Simulation summary

| formula | system | method | remark | E_diss at 0 K [eV] |
|---|---|---|---|---|
| gas-phase dissociation SeHMe⁻ (in loosely held pieces) → SeH⁻ + CH3 | - | ωB97M-V//ωB97X-D3(BJ) | not checked against measurements; the ion is at best metastable | 0.06 |
| gas-phase dissociation Co(CO)2(NO)(CNMe)⁻ → Co(CO)2(CNMe) + NO⁻ | CNMe: methyl isocyanide | ωB97M-V//ωB97X-D3(BJ) | not checked against measurements; spin-contaminated | 1.97 |
| CoHCl⁻ + H dissociation channel of isolated CoH2Cl⁻ | - | ωB97M-V//ωB97X-D3(BJ) | not checked against measurements; unsure, as CCSD(T) disagrees | 2.03 |
| gas-phase dissociation SiCl3(OiPr)⁻ → SiCl2(OiPr)⁻ + Cl | - | ωB97M-V//ωB97X-D3(BJ) | not checked against measurements | 2.52 |
| the gas-phase dissociation Ru(allyl)I(CO)⁻ → Ru(allyl)(CO)⁻ + I | - | ωB97M-V//ωB97X-D3(BJ) | not checked against measurements; a ground state's spin is unsure | 3.87 |
| gas-phase dissociation Ti(NHMe)(OMe)3⁺ → Ti(OMe)3 + NHMe⁺ (rearranged) | - | ωB97M-V//ωB97X-D3(BJ) | not checked against measurements | 1.49 |
| gas-phase dissociation AlMe2Br⁻ → AlMeBr + CH3⁻ | - | ωB97M-V//ωB97X-D3(BJ) | not checked against measurements | 3.87 |
| gas-phase dissociation Ta(NtBu)(OH)⁺ → Ta(NtBu) + OH⁺ | - | ωB97M-V//ωB97X-D3(BJ) | not checked against measurements | 11.39 |
| gas-phase fragmentation of RuO⁺ to O⁺ and neutral Ru | - | ωB97M-V//ωB97X-D3(BJ) | not checked against measurements; a ground state's spin is unsure; an atom's spin-orbit lowering may be too small | 10.11 |
| gas-phase dissociation MgH(NHMe)⁻ → Mg(NHMe)⁻ + H | - | ωB97M-V//ωB97X-D3(BJ) | not checked against measurements | 2.04 |
| gas-phase dissociation GaMe2(nPr)⁺ → GaMe2 + nPr⁺ (rearranged) | - | ωB97M-V//ωB97X-D3(BJ) | not checked against measurements | 2.10 |
| gas-phase elimination of an atomic chlorine anion from SbClBr⁻ to leave SbBr | - | ωB97M-V//ωB97X-D3(BJ) | not checked against measurements; a ground state's spin is unsure | 1.49 |
| gas-phase dissociation Fe(C4H6)(CO)2⁺ → Fe(CO)2⁺ + 1,3-C4H6 | ligand: butadiene | ωB97M-V//ωB97X-D3(BJ) | not checked against measurements; a ground state's spin is unsure | 1.52 |
| the gas-phase dissociation GaMe(nPr)⁺ → Ga(nPr) + CH3⁺ | - | ωB97M-V//ωB97X-D3(BJ) | not checked against measurements | 5.45 |
| dissociation of gaseous ZrH3⁺ into ZrH2 and H⁺ | - | ωB97M-V//ωB97X-D3(BJ) | not checked against measurements | 9.17 |
| the gas-phase dissociation AlH(NiPr2)⁺ → AlH⁺ + NiPr2 | - | ωB97M-V//ωB97X-D3(BJ) | not checked against measurements | 4.76 |
| Al(CF3)Cl⁻ + Cl dissociation channel of isolated Al(CF3)Cl2⁻ | - | ωB97M-V//ωB97X-D3(BJ) | not checked against measurements | 4.07 |
| Mn(CO)4⁻ + Cl dissociation channel of isolated MnCl(CO)4⁻ | - | ωB97M-V//ωB97X-D3(BJ) | not checked against measurements; far from the other functionals; the double hybrid and the other functionals disagree | 4.18 |
| the gas-phase dissociation PO(OH)2⁺ → P(OH)2 + O⁺ | - | ωB97M-V//ωB97X-D3(BJ) | not checked against measurements | 11.11 |
| the gas-phase dissociation HfCpMe2⁻ → HfMe2⁻ + Cp | - | ωB97M-V//ωB97X-D3(BJ) | not checked against measurements | 4.36 |
| removal of one neutral iodine atom from SnClI⁺ in vacuum to leave SnCl⁺ | - | ωB97M-V//ωB97X-D3(BJ) | not checked against measurements | 0.57 |
| gas-phase elimination of an atomic oxygen anion from SiO(OH)⁻ to leave Si(OH) | - | ωB97M-V//ωB97X-D3(BJ) | not checked against measurements | 6.79 |
| reaction Rh(O)H2⁺(g, rearranged) → Rh(O)H(g) + H⁺(g) | - | ωB97M-V//ωB97X-D3(BJ) | not checked against measurements | 7.39 |
| RuCl⁻ + F dissociation channel of isolated RuFCl⁻ | - | ωB97M-V//ωB97X-D3(BJ) | not checked against measurements | 5.85 |
| gas-phase dissociation InEt2Cl⁻ → InEt2 + Cl⁻ | - | ωB97M-V//ωB97X-D3(BJ) | not checked against measurements | 1.66 |
| gas-phase fragmentation [Sb(SiH3)3]⁺ → [Sb(SiH3)2]⁺ + SiH3 | - | ωB97M-V//ωB97X-D3(BJ) | not checked against measurements | 2.68 |
| gas-phase elimination of an atomic chlorine anion from RuCl(NH2)⁻ to leave Ru(NH2) | - | ωB97M-V//ωB97X-D3(BJ) | not checked against measurements | 2.40 |
| gas-phase dissociation AlCpMe2⁺ → AlCpMe + CH3⁺ | - | ωB97M-V//ωB97X-D3(BJ) | not checked against measurements | 5.14 |
| gas-phase dissociation PhCF3⁺ → Ph + CF3⁺ | parent molecule: trifluoromethylbenzene | ωB97M-V//ωB97X-D3(BJ) | not checked against measurements | 4.19 |
| dissociation of gaseous MoOF2⁺ into MoF2 and O⁺ | - | ωB97M-V//ωB97X-D3(BJ) | not checked against measurements | 10.82 |
| the gas-phase dissociation Ir(dmae)⁺ → Ir⁺ + dmae | dmae: 2-dimethylaminoethoxo | ωB97M-V//ωB97X-D3(BJ) | not checked against measurements; a ground state's spin is unsure | 6.13 |
| gas-phase dissociation AgCp⁺ → Ag⁺ + Cp | - | ωB97M-V//ωB97X-D3(BJ) | not checked against measurements | 1.75 |